Calculated properties

A Ga atom (bonded to 5 O; 2.60 Å from the defect) at an O vacancy holding two H (charge +2; as one H on metal and a hydroxyl; the missing O was bonded to 3 Ga; nearest metals Ga at 1.9 Å, Ga at 2.0 Å, Ga at 2.4 Å, In at 3.3 Å and Ga at 3.3 Å) in amorphous indium-gallium oxide (1:1 In:Ga) was studied in r²SCAN (remark: such values missed their lab check; a learned potential made the glass), where its quadrupole coupling C_Q of ⁷¹Ga equals 17.9 MHz and its field-gradient asymmetry η equals 0.78.

A Ga atom (bonded to 4 O; 3.15 Å from the defect) at interstitial H (charge +1; as a hydroxyl; nearest metals Zn at 2.4 Å, Ga at 2.4 Å, Zn at 2.4 Å, Ga at 2.6 Å and Zn at 3.0 Å) in amorphous gallium-zinc oxide (1:1 Ga:Zn) was studied in r²SCAN (remark: such values missed their lab check; a learned potential made the glass), where its quadrupole coupling C_Q of ⁷¹Ga equals -10.1 MHz and its field-gradient asymmetry η equals 0.47.

Within r²SCAN, a Ga atom (bonded to 4 O; 3.29 Å from the defect) at interstitial H (charge -1; as H on metal; nearest metals In at 1.7 Å, Zn at 2.7 Å, Zn at 2.9 Å, Ga at 3.3 Å and Ga at 3.8 Å) in amorphous In-Ga-Zn-O (In:Ga:Zn = 2:3:1) (remark: such values missed their lab check; a learned potential made the glass; usually not the lowest form at this charge; includes a lasting rearrangement of the glass) is found to have a quadrupole coupling C_Q of ⁷¹Ga of 8.7 MHz and a field-gradient asymmetry η of 0.76.

Within HSE06 on r²SCAN geometries, a Ga atom (bonded to 5 O; to 4 O without the defect; 3.44 Å from the defect) at interstitial H (charge +1; as a hydroxyl; nearest metals Ga at 2.4 Å, Ga at 2.4 Å, Ga at 2.6 Å, Zn at 2.7 Å and Zn at 3.1 Å) in amorphous gallium-zinc oxide (5:1 Ga:Zn) (remark: such values missed their lab check; a learned potential made the glass) is found to have a quadrupole coupling C_Q of ⁷¹Ga of -5.7 MHz.

A Ga atom (bonded to 4 O; 1.73 Å from the defect) at an O vacancy (charge +2; the missing O was bonded to 1 In and 2 Ga; nearest metals Ga at 1.7 Å, In at 2.3 Å, Ga at 2.9 Å, Ga at 3.0 Å and In at 3.5 Å) in amorphous In-Ga-Zn-O (In:Ga:Zn = 3:2:1) was studied in HSE06 on r²SCAN geometries (remark: such values missed their lab check; a learned potential made the glass), where its quadrupole coupling C_Q of ⁷¹Ga equals -9.1 MHz.

A Ga atom (bonded to 4 O at 1.79 to 1.90 Å) in amorphous gallium-zinc oxide (2:1 Ga:Zn) (defect-free, quenched sample 4) was studied in LAK on r²SCAN geometries (remark: such values missed their lab check; a learned potential made the glass), where its quadrupole coupling C_Q of ⁷¹Ga equals -23.4 MHz.

Within LAK on r²SCAN geometries, a Ga atom (bonded to 4 O at 1.81 to 1.87 Å) in amorphous indium-gallium oxide (1:2 In:Ga) (defect-free, quenched sample 8) (remark: such values missed their lab check; a learned potential made the glass) is found to have a quadrupole coupling C_Q of ⁷¹Ga of 20.1 MHz.

A Ga atom (neighbours O at 1.82, 1.82, 1.88 and 1.91 Å; nearest metal Ga at 2.83 Å; 2.61 Å from the defect) at interstitial H (charge +1; as a hydroxyl; nearest metals Zn at 2.4 Å, Ga at 2.6 Å, In at 2.7 Å, Ga at 2.9 Å and Ga at 3.3 Å) in amorphous In-Ga-Zn-O (In:Ga:Zn = 1:4:1) was studied in LAK on r²SCAN geometries (remark: such values missed their lab check; a learned potential made the glass), where its quadrupole coupling C_Q of ⁷¹Ga equals -21.4 MHz and its field-gradient asymmetry η equals 0.56.